Calculated properties

formula & space group & case & theory & density of states within about 0.4 eV of the Fermi level [states/eV per atom] \\
\hline
A15 V3Pt & Pm-3n & Pb substituting for Pt, 1 in 8 & BEEF-vdW & 1.223 \\